Calculated properties

## gas-phase protolysis Co(EtCp)2 + HCl → Co(EtCp)Cl + EtCpH, EtCpH: 1-ethylcyclopentadiene
PBE0-D3(BJ)//ωB97X-D3(BJ) results
remark: the same calculation in ωB97M-V missed its lab check on transition metals' reaction enthalpies
enthalpy of reaction at 298 K: -2.7 kJ mol⁻¹

## CHCHCH* → CHCHC* + H* on the Al-terminated NiAl(100) surface
optB88-vdW//rev-vdW-DF2 results
remark: the same calculation in rev-vdW-DF2 missed its lab check
activation barrier relative to the adsorbed reactant: 2.07 eV

## tetragonal silica [No. 92], α-cristobalite, uniaxial tension along [110], other stresses relaxed
r²SCAN results
remark: the structure may change to another form before the highest stress; past the first instability in r2SCAN
dilatation at 37.5% applied strain in tension: 25.8 %
dilatation at 40% applied strain in tension: 26.9 %
dilatation at 42.5% applied strain in tension: 27.8 %
dilatation at 45% applied strain in tension: 29.0 %
dilatation at 47.5% applied strain in tension: 30.5 %
dilatation at 50% applied strain in tension: 31.9 %

## β-phase Si₃N₄ (0001) surface functionalized with chlorine at 6.0 atoms/nm² and NH at 6.0 groups/nm², etch step (*N)SiCl3 + HCl(g) + H2O(g) → *NH + H2O(g) + SiCl4(g) (HCl breaking the last Si-N back bond, with H2O as the proton's relay; once the site has reacted with 2 HCl), in-plane cell area of 1.50 nm²
transition-state theory on rev-vdW-DF2//r²SCAN+rVV10 results
remark: r2SCAN+rVV10 missed its lab check on barriers; includes the strain of a crowded layer
common logarithm of the rate coefficient in s⁻¹ for crossing the barrier from the adsorbed state at 25 °C: -11.1
common logarithm of the rate coefficient in s⁻¹ for crossing the barrier from the adsorbed state at 250 °C: -1.8
common logarithm of the rate coefficient in s⁻¹ for crossing the barrier from the adsorbed state at 600 °C: 3.1

## H-capped GaP(001)-2×2, neutral Se atom on P's site, a single H on every dimer, surface cell of 1.18 nm²
rev-vdW-DF2//r²SCAN+rVV10 results
remark: r2SCAN+rVV10 missed its lab check
ΔE_seg, 9th → 3rd atomic layer (< 0 if favourable): -0.23 eV
layer-9-to-layer-5 segregation energy, counting atomic layers (negative means favourable): -0.08 eV
E_seg from atomic layer 9 to atomic layer 7 (negative if favourable): -0.09 eV

## hydroxylated α-Al2O3(0001), with 15.3 bridging OH per nm², reaction O-H* + (O)2Zr(NEtMe)2* → (O)3Zr(NEtMe)* + HNEtMe (later ligand exchange; following O-H* + Zr(NEtMe)4 → O-Zr(NEtMe)3* + HNEtMe and then O-H* + O-Zr(NEtMe)3* → (O)2Zr(NEtMe)2* + HNEtMe; the grafted Zr is bonded to two O and one OH of the surface), 1.37 nm² cell
r²SCAN+rVV10 results
remark: not checked against measurements
ΔE_rxn (to separated products): 0.21 eV
reaction energy to the separated products, at the best site found: 0.14 eV
reaction energy to the bound products, pre-desorption: -0.66 eV
energy change on desorption of the product molecule (adsorbed → gas): 0.86 eV

## hexagonal titanium silicon carbide [No. 194], oxygen trapped by the carbon vacancy, O in 6-fold Ti coordination
r²SCAN results
d_min(O-Ti): 2.11 Å
distance from O to the nearest ideal C lattice site (vacant): 0.02 Å

## gas-phase dissociative ionization e⁻ + SeH(OSiMe3) → Se(OSiMe3) + H⁺ + 2 e⁻
ωB97M-V//ωB97X-D3(BJ) results
remark: not checked against measurements
thermochemical threshold at 0 K: 16.38 eV

## diffusion of the pair of substitutional Cu and a vacancy on Al sites in bulk CsCl-type IrAl
PBEsol results
remark: not checked against measurements
activation barrier for migration: 2.55 eV

## the gas-phase protolysis SiH(N(CH3)2)(OCH3)2 + CH3OH → Si(N(CH3)2)(OCH3)3 + H2
ωB97M-V//ωB97X-D3(BJ) results
Eckart κ(T) for the highest transition state at T = 100 °C: 2.4
Eckart κ(T) for the highest transition state at T = 200 °C: 1.7
Eckart κ(T) for the highest transition state at T = 300 °C: 1.4
Eckart κ(T) for the highest transition state at T = 400 °C: 1.3

## amorphous silicon oxycarbide with 9% C and no H (modelled as Si42C10O64), reaction Si-O + H2S → Si-SH + H-O of one molecule with one Si-O bond, mean over 3 typical bonds
r²SCAN on r²SCAN+rVV10 geometries results
remark: barely checked against measurements; the glass is a bond-switching model; probably about 0.2 eV too low, to judge by coupled cluster on molecules; at some sites a higher saddle may lie on the way
transition-state energy relative to the gas-phase molecule and pristine glass: 2.77 eV
reaction barrier measured from the molecule's most stable state beside the bond: 2.94 eV

## (2×1)-reconstructed Ge(100) surface with one Ge–OH and one Ge–H per dimer, all Ge–OH on the same side of the row, N atom (in C6H18N3Ti; bonded to 2 C and Ti; accepting an H bond from O; one of 3 alike) of the adsorbed product of the step O-H* + Ti(NMe2)4 → O-Ti(NMe2)3* + HNMe2, adsorbed at an areal density of 0.78/nm²
r²SCAN on r²SCAN+rVV10 geometries results
remark: the product may have lower forms
Q_Bader of N (ground state): -1.27 e
atoms-in-molecules (AIM) charge on N with the core vacancy present and its charge counted: -1.20 e
screening electrons gained by the adsorbate with the core hole (Bader count, which overstates charge transfer): 0.18
range of initial-state N 1s core-level shifts among like atoms (max − min): 0.06 eV